First-principles data

| compound | space group | case | theory | remark | result |
|---|---|---|---|---|---|
| adsorbed CH4 on bare Al(111) | - | adsorbed without dissociation, 0.91/nm² | r2SCAN+rVV10 | - | deformation energy of the surface 0.00 eV; deformation energy of the adsorbate 0.00 eV; interaction energy of the deformed adsorbate and surface -0.12 eV; nonlocal dispersion term of the adsorption energy -0.07 eV; zero-point energy change on adsorption 0.01 eV; highest harmonic wavenumber of the adsorbate 3141 cm-1 |
| organosilicate glass (SiCOH) with one methyl group to each Si (modelled as Si22C22O33H66) | - | reaction Si-O + HBr → Si-Br + H-O of one molecule with one Si-O bond, at one 1.63 Å bond picked as typical, with the attacked Si bonded to 3 O and 1 C, and the leaving O to 2 Si at an angle of 148° to the bond | rev-vdW-DF2 on r2SCAN+rVV10 geometries | not checked against measurements; the glass is a bond-switching model | energy of the molecule beside the bond before it reacts (relative to the free gas and the empty glass) -0.16 eV |
| F⁻-mediated splitting of Si(OH)3-NHBH2 (SiBN model cluster) at its Si–N bond under aqueous conditions | - | associative pathway, 3 additional explicit waters, etchant concentration 1 mol/L | ωB97M-V/C-PCM//B3LYP-D4 | this method missed its lab check; the change with temperature is unreliable; ωB97M-V's Si-N barriers are far below those from measured etch rates | log10 of the Eyring rate per bond in s⁻¹ (80 °C, 1 mol/L of etchant) -1.3 |
| amorphous ternary oxide containing indium and zinc in a mole ratio of 1 to 3 | - | Zn atom (bonded to 4 O; 2.92 Å from the defect) at an O vacancy (charge +2; the missing O was bonded to 3 In and 1 Zn; nearest metals In at 2.0 Å, In at 2.2 Å, In at 2.6 Å, Zn at 2.8 Å and Zn at 2.9 Å) | r2SCAN | such values missed their lab check; a learned potential made the glass; includes a lasting rearrangement of the glass; the sign means little, as η is near 1 | quadrupole coupling C_Q of ⁶⁷Zn 16.7 MHz; field-gradient asymmetry η 0.95 |
| Q³ α-cristobalite SiO2(101) surface (4.9 SiOH nm⁻²) | - | band of the umbrella of SiH3 bonded to O (one mode per cell) at the reacting site before the step O-SiH3* + H2O → O-SiH2(OH)* + H2 (earlier: SiH3(NiPr2) binds at O-H and loses NiPr2 as HNiPr2), 1.6 nm² per periodic cell | PBEsol | such values missed their lab check in r2SCAN+rVV10 | harmonic wavenumber 949 cm-1 |
| hexagonal tantalum disilicide (TaSi2) | P6_222, #180 | F bound to the Si vacancy, F coordination: 1 Si + 1 Ta, incl. E_f(V_Si) vs. elemental Si, F source: HF, H2 released | r2SCAN | not checked against measurements | solution energy (without zero-point energy) 2.92 eV; solution energy (with zero-point energy) 2.86 eV |
| gaseous Fe(dmae)3 | - | dmae: 2-dimethylaminoethoxo | r2SCAN-D4//PBE0-D3(BJ) | - | energy of the quartet relative to the sextet 46.2 kJ/mol |
| monoclinic hafnium zirconate (HfZrO4) | Pc, #7 | N(i) diffusion, an ordered alloy, path: the lowest for long-range travel along one line, charge +3 | r2SCAN | a rival form or path lies close; not checked against measurements | migration volume (positive if pressure raises the barrier) 0.2 Å³; slope of the migration barrier with tensile biaxial strain in the (001) plane 34 meV/%; slope of the migration barrier with tensile strain under uniaxial stress along [100] -74 meV/% |
| gas-phase dissociative electron attachment e⁻ + Co(NMe2)2 → Co(NMe2)⁻ + NMe2 | - | - | B2GP-PLYP-D3(BJ)//ωB97X-D3(BJ) | not checked against measurements | thermochemical threshold energy at 0 K 2.11 eV |
| abstraction SiH2Cl2(g) + CH3(g) → SiHCl2(g) + CH4(g) | - | - | ωB97X-D3(BJ) | - | reaction entropy at 298 K and 1 bar 0.6 J/(mol K); zero-point contribution to the reaction enthalpy 14.8 kJ/mol |
| AlN(0001) with 0.75 ML NH2 + 0.25 ML NH3 on the surface Al atoms | - | acetylacetone (enol) adsorbed, A = 1.00 nm², P = 10 Pa | transition-state theory on ωB97M-V//r2SCAN+rVV10 | not checked against measurements; the polar slab has an unscreened field | log10 of the equilibrium fractional coverage by the intact molecule, ignoring reactions (250 °C) -6.9 |
| rutile germanium oxide | - | germanium vacancy (V(Ge)), charge -2, spin 1, about Ci symmetry, nucleus: O with 2 Ge at 1.90 Å, with the most spin, mean of 2 alike | HSE06 | - | isotropic ¹⁷O hyperfine coupling a -28.1 MHz; axial ¹⁷O hyperfine coupling b (A∥ = a + 2b) -66.4 MHz; net spin on the atom (in its Voronoi cell) 0.880 electrons; net s spin on the atom (in its PAW sphere) 0.014 electrons; net p spin on the atom (in its PAW sphere) 0.710 electrons |
| α-aluminium oxide | - | oxygen-site fluorine (F(O)), charge 0, spin 1/2, about C2 symmetry, nucleus: Al with 6 O at 1.86 to 1.99 Å, 3.51 Å from the atom with the most spin, mean of 2 alike | HSE06 | this charge is never the stable one; the isotropic part lacks core polarization | isotropic ²⁷Al hyperfine coupling a 18.6 MHz; axial ²⁷Al hyperfine coupling b (A∥ = a + 2b) 0.60 MHz |
| reaction CHC* → CH* + C* on N-terminated ε-TaN(10-11) | - | - | harmonic transition-state theory on RPBE//rev-vdW-DF2 | - | log10 of the forward rate constant in s⁻¹ (200 °C) -11.3; log10 of the forward rate constant in s⁻¹ (300 °C) -7.0; log10 of the forward rate constant in s⁻¹ (400 °C) -3.9; log10 of the backward rate constant in s⁻¹ (300 °C, per site at unit coverages) -7.8 |
| a-InGaZnO4 (low density, 4.75 g/cc) | - | In atom (bonded to 5 O; 3.14 Å from the defect) at an O vacancy holding one H (charge -1; as H on metal; the missing O was bonded to 1 In, 1 Ga and 1 Zn; nearest metals In at 1.7 Å, Zn at 1.8 Å, Ga at 2.3 Å, In at 3.7 Å and In at 4.2 Å) | r2SCAN | such values missed their lab check, which had only other elements; a learned potential made the glass; metals trap two of the electrons, and in HSE06 such forms are almost never as stable as charge +1 | quadrupole coupling C_Q of ¹¹⁵In 141 MHz; field-gradient asymmetry η 0.75 |
| hcp/bcc Ti(0001)/Mo(110) heterointerface | - | the lowest in energy of 3 small samples, listed from the bottom up, matched at 14:15 surface cells, strained by up to 0.7%, close-packed rows parallel, with about 25% of the atoms exchanged at random between the two interfacial planes | r2SCAN + Landauer transport | this method missed its lab check on sharp joins of pure metals; the mixing is imposed, and needn't be stable; may not be converged | specific resistance of one spin channel alone (spin up) 4.52 fΩ m²; specific resistance of one spin channel alone (spin down) 4.58 fΩ m² |
| rutile stannic oxide | - | pair made of an oxygen vacancy and tin-site aluminum (V(O)–Al(Sn)), charge +2, spin 1/2, about Cs symmetry, nucleus: Sn with 6 O at 2.04 to 2.13 Å, 4.61 Å from the atom with the most spin, mean of 2 alike | PBEsol on HSE06 geometries | the isotropic part lacks core polarization | isotropic ¹¹⁹Sn hyperfine coupling a 31.8 MHz; axial ¹¹⁹Sn hyperfine coupling b (A∥ = a + 2b) -1.30 MHz |
| gas-phase reaction Ru(C2H5)Cp(CO)2 + cyclo[NHSiH2NHSiH2] → Ru(cyclo[NSiH2NHSiH2])Cp(CO)2 + C2H6 | - | second reactant: a molecular model of a silazane ring of two Si; surface modeled: silicon nitride | ωB97X-D3(BJ) | - | Ru-N distance (new bond in the first product) 2.06 Å; Ru-N Mayer bond order (new bond in the first product) 0.70; Hirshfeld charge on the Ru in the first product 0.40 e; H-C distance (new bond in the second product) 1.10 Å; H-C Mayer bond order (new bond in the second product) 0.98 |
| single Cr atom on freestanding monolayer 1H-WS2 with one W and its six coordinating S atoms removed | - | - | rev-vdW-DF2 on r2SCAN+rVV10 geometries | the same calculation in r2SCAN+rVV10 missed its lab check; the empty opening is metastable | binding energy (at its deepest site, against the free atom, positive if bound) 5.57 eV; energy relative to an adatom on the pristine sheet (at its deepest site) -4.50 eV |
| the reaction SiHCl2* → SiCl2* + H* on Si-terminated TiSi(210) (axes b < c < a) | - | - | r2SCAN+rVV10//rev-vdW-DF2 | not checked against measurements | reaction energy (each species adsorbed separately) 0.20 eV |
| Mn in place of one Ir atom 3.8 Å below the Ir(100) surface | - | - | RPBE on rescaled rev-vdW-DF2 geometries | the same calculation in rev-vdW-DF2 missed its lab check on pure metals; the real surface reconstructs, unlike this one | substitution energy (Mn taken from a free Mn atom, Ir returned to solid Ir) -3.81 eV |
| amorphous ternary oxide containing indium and gallium in a mole ratio of 1 to 2 | - | O atom (neighbours Ga at 1.80 Å (which has 4 O), Ga at 1.88 Å (4 O), In at 2.13 Å (5 O); 1.42 Å from the defect) at an O vacancy (charge +2; the missing O was bonded to 1 In and 2 Ga; nearest metals Ga at 1.7 Å, Ga at 1.9 Å, In at 2.2 Å, In at 3.2 Å and Ga at 3.5 Å) | r2SCAN | such values missed their lab check; a learned potential made the glass | quadrupole coupling C_Q of ¹⁷O 5.70 MHz; field-gradient asymmetry η 0.21 |
| reaction SiH2SiH2* → 2 SiH2* on Ni-terminated δ-Ni2Si(100) (axes b < a < c) | - | - | RPBE//rev-vdW-DF2 | not checked against measurements | reaction energy (each species adsorbed separately) 0.16 eV |
| Si | Fd-3m | in shear on (111) along [1-10], other stresses relaxed | RPBE | not checked against measurements | engineering shear strain at the peak stress 28 % |
| amorphous In-Ga-Zn oxide (In:Ga:Zn = 1:2:1) | - | O atom (bonded to 2 In and 1 Ga; 2.63 Å from the defect) at interstitial H (charge -1; as H on metal; nearest metals Zn at 1.6 Å, In at 1.9 Å, Ga at 2.8 Å, In at 2.9 Å and In at 2.9 Å) | HSE06 on r2SCAN geometries | such values missed their lab check; a learned potential made the glass; usually not the lowest form at this charge | quadrupole coupling C_Q of ¹⁷O 3.83 MHz |
| polar orthorhombic (Pca2_1) Hf0.5Zr0.5O2, La on 3.12% of cation sites, Ga on 3.12% of cation sites, compensating O vacancies on 1.56% of O sites | - | mechanically free, single Hf15Zr15LaGaO63 SQS, monodomain, long axis as 1, polarization as 3, sign of P taken from the fluorite reference | LDA | not checked against measurements | piezoelectric constant d33 -4.2 pm/V; piezoelectric constant d31 -0.7 pm/V; piezoelectric constant d32 -3.1 pm/V; piezoelectric constant d15 -1.5 pm/V; piezoelectric constant d24 6.4 pm/V; piezoelectric constant d33,f of a clamped film (along c) -5.45 pm/V |
| CO2* on Rh(111) | - | - | rev-vdW-DF2 | - | O-C bond length within the adsorbate 1.17 Å |
| Al2Lu | Fd-3m | randomly placed Al vacancies, 5.9 per 100 lattice sites, or 9% of the Al sites, atoms at rest, averaged over directions | LDA + Kubo-Greenwood on PBEsol geometries | not checked against measurements | residual resistivity 84.1 μΩ cm; residual resistivity per defect concentration 14 μΩ cm per % of sites |
| vacuum-separated HfO2 (001) slab containing 6 cation planes and constructed from the non-centrosymmetric orthorhombic structure (space group Pca2_1) | - | polar axis c, 1×2 cell, with 2 × (OH⁻ added on the positive face and H⁺ added on the negative face), doped with 1 N for O and 1 F for O per 52 Å² cell, dopants in the outermost cation layer at the polarization's negative face | LDA on r2SCAN+rVV10 geometries | the same calculation in r2SCAN+rVV10 missed its lab check | segregation energy from the film's middle (negative if favorable) -1.642 eV per N |
| vacuum-separated ZrO2 (011) slab containing 8 cation planes and constructed from the non-centrosymmetric orthorhombic structure (space group Pca2_1) | - | [001] polar axis, 1×2 in-plane cell, 1 F⁻ per 76 Å² cell added to the positive side, each paired with one F replacing O on the negative side | PBEsol on r2SCAN+rVV10 geometries | not checked against measurements; includes the effect of the field from its faces' net charge; it may have no barrier to the lower form; only metastable | excess energy per surface area (mean of both faces, relative to the crystal and free HF and H2O at 0 K) 1.166 J/m²; energy relative to the bulk monoclinic (P21/c) phase and free HF and H2O at 0 K 396.4 meV per cation |
| polar orthorhombic (Pca21) Hf0.5Zr0.5O2 with Al on 12.5% of the cation sites, Ce on 6.25% of the cation sites and compensating vacancies on 3.12% of the O sites | - | stress-free, one quasi-random Hf13Zr13Al4Ce2O62 cell, single domain, axis 1 the long one and 3 along the polarization as counted from fluorite | PBEsol | not checked against measurements | piezoelectric constant e33 -2.09 C/m²; piezoelectric constant e31 -1.33 C/m²; piezoelectric constant e32 -2.24 C/m²; piezoelectric constant e15 -0.05 C/m²; piezoelectric constant e24 0.76 C/m² |
| surface reaction Ni(TMEDA)Cl2(ads) + Al(C2H5)2(ads) → Ni(TMEDA)Cl(ads) + Al(C2H5)2Cl(ads) on NiAl(110) with Al/Ni termination | - | tmeda: tetramethylethylenediamine | r2SCAN+rVV10//rev-vdW-DF2 | this method puts whole depositions too far uphill | reaction energy (each species adsorbed separately) -0.75 eV |